Calculated properties

formula	space group	case	method	formation energy [eV/atom]
Y4O5	Iba2	no spin	r²SCAN	-3.54
BLaNi	Pbam	-	r²SCAN	-0.28
Lu2O5Zr	P21/c	-	r²SCAN	-3.82
Al2BN3	C2	-	r²SCAN	-1.49
CuI6ORu2	P2/c	-	r²SCAN+rVV10	-0.26
Ga2GeTe4	P1	-	r²SCAN+rVV10	-0.27
Ge3As6S	Cm	-	r²SCAN+rVV10	-0.09
Mn2Co5Be	Amm2	-	r²SCAN	-0.09
Co6Ni6H5	P-3m1	-	r²SCAN	0.01
FeMoO3	R3c	-	r²SCAN+U	-1.80
Co2BPSe6	P-31m	-	r²SCAN+rVV10	-0.19
CoPb4Pd5S2Se2	P-1	-	r²SCAN	-0.43